First-principles data

HSE predicts that a B3 Ga1 N3 P1(11-20) slab (P3m1, #156) (film thickness 4.3 Å) has a computed minimum direct band gap of 1.387 eV.
SevenNet-l3i5 (machine-learned potential) gives Ti substituting for Al in BiAlO3 (P4mm) (1 in 8) a substitution energy E_sub of -0.59 eV.